Simulation summary

When Ra3Mo2O5N2 in I4/mmm is calculated with DFT (r2SCAN), the net magnetization is 0.00 μB per atom.
When ZnF2 (zinc fluoride) in P3_221, trigonal is calculated with PBE0, the net magnetization is 0.00 μB per atom.